Simulation summary

Task: estimate the the free ion's multiplets result for CuNpTe$_2$ in P2$_1$/c.
Answer: free f ion's effective moment at 300 K 2.9 μB